{"formula": "LaY2NC2", "sg": "P-3m1", "case": "-2% biaxial strain in the (0001) plane", "xc": "hybrid DFT (HSE06)", "remark": "without LO-TO splitting", "highest zone-center phonon [cm⁻¹]": 490}